{"formula": "In3GaAl2N6", "sg": "P3m1", "case": "Al_In⁰ center (site 3 of 3), 36 atoms/cell", "xc": "HSE06@PBE", "computed width of the largest electronic gap close to E_F [eV]": 1.844, "computed energy of the lowest unoccupied state relative to the highest occupied state [eV]": 1.844}